Simulation summary

At the r2SCAN+rVV10 level, HF-dosed m-HfO2(-111), initially clean, at an uptake of 6.9 HF nm⁻² (1.31 nm² cell) (remark: a rebuilt layer, which a real surface needn't reach) shows a mean Bader charge per added hydrogen atom bonded to 1 O of 0.64 e and a mean bonded H-O interatomic distance, added H attached to 1 O of 0.976 Å. At the r2SCAN+rVV10 level, an otherwise bare In2O3(111) slab in the bixbyite structure carrying 6.8 adsorbed HF per nm² (1.78 nm² cell) (remark: a rebuilt layer, which a real surface needn't reach) shows a mean Bader charge per added fluorine atom bonded to 2 In of -0.79 e and a mean bonded F-In interatomic distance, added F attached to 2 In of 2.226 Å. According to r2SCAN+rVV10, Br/Cu(111) with 18.2 Br atoms nm⁻² adsorbed on the originally clean surface (0.66 nm² cell) (remark: a rebuilt layer, which a real surface needn't reach) has a mean Bader charge per added bromine atom bonded to 3 Cu of -0.42 e and a mean bonded Br-Cu interatomic distance, added Br attached to 3 Cu of 2.472 Å. According to r2SCAN+rVV10, α-quartz SiO2(0001) with 9.7 geminal silanols per nm², after replacing 9.7 OH per nm² by Cl (1.44 nm² cell) (remark: a rebuilt layer, which a real surface needn't reach) has a mean Bader charge per added chlorine atom bonded to 1 Si of -0.77 e and a mean bonded Cl-Si interatomic distance, added Cl attached to 1 Si of 2.013 Å. At the r2SCAN+rVV10 level, β-Si3N4(0001) precovered with 6.0 F nm⁻² and 6.0 NH nm⁻², with a further 5.3 HF nm⁻² adsorbed (1.50 nm² cell) (remark: a rebuilt layer, which a real surface needn't reach) shows a mean Bader charge per added hydrogen atom bonded to 1 N of 0.46 e and a mean bonded H-N interatomic distance, added H attached to 1 N of 1.035 Å. At the r2SCAN+rVV10 level, HF-adsorbed hydroxylated β-Ga2O3(010) (1.5 HF/nm² on a surface with 5.8 terminal and 5.8 bridging OH/nm²) (1.37 nm² cell) shows a mean Bader charge per added hydrogen atom bonded to 1 O of 0.64 e and a mean bonded H-O interatomic distance, added H attached to 1 O of 0.979 Å. At the r2SCAN+rVV10 level, AlN(10-10), with one OH on each top Al and one H on each top N, after replacing 1.1 OH per nm² by F (0.93 nm² cell) (remark: the starting surface has a lower form) shows a mean Bader charge per added fluorine atom bonded to 1 Al of -0.90 e and a mean bonded F-Al interatomic distance, added F attached to 1 Al of 1.680 Å. At the r2SCAN+rVV10 level, the fluorinated rutile SnO2(110) surface (4.7 terminal and 4.7 bridging F per nm²) after adsorption of 6.2 HF per nm² (1.29 nm² cell) (remark: a rebuilt layer, which a real surface needn't reach; sensitive to the slab's thickness) shows a mean Bader charge per added hydrogen atom bonded to 1 O of 0.68 e and a mean bonded H-O interatomic distance, added H attached to 1 O of 0.995 Å. According to r2SCAN+rVV10, N/Al(111) with 1.2 N atoms nm⁻² adsorbed on the originally clean surface (0.83 nm² cell) (remark: a rebuilt layer, which a real surface needn't reach) has a mean Bader charge per added nitrogen atom bonded to 4 Al of -2.57 e and a mean bonded N-Al interatomic distance, added N attached to 4 Al of 1.903 Å. According to r2SCAN+rVV10, wurtzite ZnO(10-10) (initially clean) at a coverage of 3.0 HCl/nm² (1.34 nm² cell) has a mean Bader charge per added chlorine atom bonded to 2 Zn of -0.63 e and a mean bonded Cl-Zn interatomic distance, added Cl attached to 2 Zn of 2.392 Å. According to r2SCAN+rVV10, H-capped Si0.5Ge0.5(100)-(2×1) (one H per dimer atom) after uptake of 0.8 HF per nm² (1.23 nm² cell) (remark: a rebuilt layer, which a real surface needn't reach; one random arrangement of the alloy) has a mean Bader charge per added fluorine atom bonded to 1 Si of -0.89 e and a mean bonded F-Si interatomic distance, added F attached to 1 Si of 1.619 Å. According to r2SCAN+rVV10, O-substituted monolayer MoS2 (5.7 S replaced per nm², 2 O per replaced S) (1.40 nm² cell) (remark: a rebuilt layer, which a real surface needn't reach) has a mean Bader charge per added oxygen atom bonded to 3 Mo of -1.02 e and a mean bonded O-Mo interatomic distance, added O attached to 3 Mo of 2.075 Å. According to r2SCAN+rVV10, Si(100)(2×1)-H (one H atop each dimer atom) with 6.8 Cl per nm² substituted for H (1.18 nm² cell) has a mean Bader charge per added chlorine atom bonded to 1 Si of -0.76 e and a mean bonded Cl-Si interatomic distance, added Cl attached to 1 Si of 2.058 Å. According to r2SCAN+rVV10, Cl/Ir(111) with 15.7 Cl atoms nm⁻² adsorbed on the originally clean surface (0.76 nm² cell) (remark: a rebuilt layer, which a real surface needn't reach) has an avg. Bader charge of added Cl (bonded to 2 Ir, ≥1 of them > 0.6 Å above it) of -0.34 e and a mean length of the bonds from added Cl to its Ir neighbours (2 bonded, one or more over 0.6 Å higher than the Cl) of 2.339 Å. At the r2SCAN+rVV10 level, a rearranged form of amorphous Al2O3 with F, after adsorbing 0.9 HF per nm² (1.11 nm² cell) (remark: a rebuilt layer, which a real surface needn't reach; one patch of a glass that a learned potential made) shows a mean Bader charge per added fluorine atom bonded to 1 Al of -0.88 e and a mean bonded F-Al interatomic distance, added F attached to 1 Al of 1.646 Å. According to r2SCAN+rVV10, HCl-dosed m-ZrO2(-111), initially clean, at an uptake of 6.8 HCl nm⁻² (1.33 nm² cell) (remark: a rebuilt layer, which a real surface needn't reach) has a mean Bader charge per added hydrogen atom bonded to 1 O of 0.63 e and a mean bonded H-O interatomic distance, added H attached to 1 O of 0.990 Å.